PBE-D4 run on Ti center in a FER zeosil containing 3 Ge finished: CH3CN binding energy (BE) = 69.7 kJ mol⁻¹, density = 2.00 g/cm³, maximum diameter of a sphere that can diffuse through = 4.1 Å